First-principles data

We ran TASK on monoclinic ordered Al0.5Ga0.5Se (#8) and found that its hole mass (harmonic mean over directions) is 0.590 m_e.